First-principles data

crystal & symmetry & theory & enthalpy of formation [eV per atom] \\
\hline
Mg5Pd6Si & Cmmm & DFT-r2SCAN & -0.70 \\
PuPbRb2Br8 & #10 & r2SCAN+rVV10 & -1.54 \\